Calculated properties

With hybrid DFT (HSE06), we obtain for MgB₂C₂(001) (Pnnm) (5.5-Å-thick slab) a surface energy σ of 2.62 J m⁻².
With SevenNet-0 (machine-learned potential), we obtain for the (101) surface of CsCo2P2 (I4/mmm) (14.1 Å film) a surface energy σ of 0.63 J m⁻².
With DFT (PBEsol), we obtain for the (11-20) surface of Sc4PtAu2Zn (R-3m) (9.4 Å film) a surface energy σ of 1.31 J m⁻².
Calculations on the (100) surface of CrPd4Au4 (I4/mmm) (8.4 Å film) with MACE-MPA-0 (machine-learned potential) (remark: not the ground state) yield a surface energy σ of 1.37 J m⁻².
Calculations on Au₇In₆Sb₂(101̄0) (P3̄m1) (7.9-Å-thick slab) with SOGGA (remark: doubtful: it includes the strain energy of another functional's geometry) yield a surface energy σ of 0.64 J m⁻².
With SCAN+rVV10, we obtain for the (001) surface of PdSnS (P213) (9.2 Å film) (remark: doubtful: it includes the strain energy of another functional's geometry) a surface energy σ of 0.86 J m⁻².
Calculations on V₉W(010) (P2₁/m) (8.4-Å-thick slab) with r2SCAN+SOC (remark: doubtful: it includes the strain energy of another functional's geometry) yield a surface energy σ of 2.72 J m⁻².
With DFT (r2SCAN), we obtain for GaAlNP(110) (Pmc2₁) (6.1-Å-thick slab) a surface energy σ of 0.73 J m⁻².
With SevenNet-l3i5 (machine-learned potential), we obtain for the (10-10) surface of ScZnIn (P-62m) (19.7 Å film) a surface energy σ of 0.87 J m⁻².
With HISS, we obtain for Pd₁₃Ni₂(010) (P1̄) (12.6-Å-thick slab) (remark: doubtful: it includes the strain energy of another functional's geometry) a surface energy σ of 1.43 J m⁻².
Calculations on InAlAsSb(112̄0) (R3m) (8.6-Å-thick slab) with SevenNet-0+D3(BJ) (machine-learned potential) yield a surface energy σ of 0.57 J m⁻².
Calculations on Ta₃VN₄(112̄0) (P6̄m2) (7.2-Å-thick slab) with SevenNet-0+D3(BJ) (machine-learned potential) yield a surface energy σ of 2.74 J m⁻².
With DFT (PBEsol), we obtain for Mg₅Rh₄Pd(110) (P4/mmm) (8.8-Å-thick slab) a surface energy σ of 1.64 J m⁻².
With DFT (r2SCAN), we obtain for the (110) surface of PdAgZn2 (Fm-3m) (6.5 Å film) a surface energy σ of 1.11 J m⁻².
With EAM (force field), we obtain for MoPt₂Cu(110) (P4/mmm) (5.8-Å-thick slab) a surface energy σ of 2.27 J m⁻².
With WC, we obtain for Ti₃AlO(110) (Cmcm) (5.8-Å-thick slab) (remark: doubtful: it includes the strain energy of another functional's geometry) a surface energy σ of 2.32 J m⁻².
Calculations on SrTcO₃(001) (C2/m) (8.2-Å-thick slab) with r2SCAN+rVV10 yield a surface energy σ of 1.26 J m⁻².
Calculations on CaSn₂Bi₂(101̄1) (R3̄m) (3.9-Å-thick slab) with DFT (PBEsol) yield a surface energy σ of 0.62 J m⁻².
With DFT (r2SCAN), we obtain for the (110) surface of RhZnSn (F-43m) (4.3 Å film) a surface energy σ of 1.07 J m⁻².
With SevenNet-l3i5 (machine-learned potential), we obtain for TiV₂Si₆(001) (C222) (19.1-Å-thick slab) a surface energy σ of 1.95 J m⁻².
With DFT (PBEsol), we obtain for PtNiZn₃(001) (C2/c) (8.6-Å-thick slab) a surface energy σ of 1.41 J m⁻².
Calculations on SrAu₆Ge(101̄0) (R3̄m) (9.9-Å-thick slab) with PET-MAD-S 1.6 (machine-learned potential) yield a surface energy σ of 0.54 J m⁻².
With DFT (LDA), we obtain for BaIrPtGa₂(100) (P4/nmm) (10.9-Å-thick slab) (remark: doubtful: it includes the strain energy of another functional's geometry) a surface energy σ of 1.21 J m⁻².
Calculations on Pt₂Ag₃(101̄1) (R3̄m) (9.6-Å-thick slab) with EAM (force field) yield a surface energy σ of 1.55 J m⁻².
Calculations on the (110) surface of ScInZnSe3 (Cmcm) (7.5 Å film) with hybrid DFT (HSE06) yield a surface energy σ of 0.37 J m⁻².
With EAM (force field), we obtain for the (110) surface of Pt2Pd (I4/mmm) (3.9 Å film) a surface energy σ of 2.21 J m⁻².
Calculations on Al₄NP₃(112̄0) (R3m) (5.5-Å-thick slab) with MACE-MPA-0+D3(BJ) (machine-learned potential) yield a surface energy σ of 0.98 J m⁻².
Calculations on Ga₃Al₂P₃Sb₂(100) (Imm2) (4.0-Å-thick slab) with HISS (remark: doubtful: it includes the strain energy of another functional's geometry) yield a surface energy σ of 0.61 J m⁻².
With BEEF-vdW, we obtain for Rb₂NiAs₂(100) (Cmcm) (6.8-Å-thick slab) (remark: doubtful: it includes the strain energy of another functional's geometry) a surface energy σ of 0.28 J m⁻².
With rev-vdW-DF2, we obtain for In₂GaAs₃(100) (Cmc2₁) (4.1-Å-thick slab) (remark: doubtful: it includes the strain energy of another functional's geometry) a surface energy σ of 0.50 J m⁻².
Calculations on RhAu₈(001) (I4/mmm) (4.1-Å-thick slab) with hybrid DFT (HSE06) (remark: doubtful: it includes the strain energy of another functional's geometry) yield a surface energy σ of 1.15 J m⁻².
With DFT (PBEsol), we obtain for Pd₆Ge₂S(101̄0) (P6̄2m) (12.0-Å-thick slab) a surface energy σ of 1.45 J m⁻².